Simulation summary

[HSE06] Cu₆MgGe (space group P4/mmm, no. 123) (remark: doubtful: it relaxed to a cell whose proportions differ from the given one's by over 8%): formation enthalpy = -0.05 eV atom⁻¹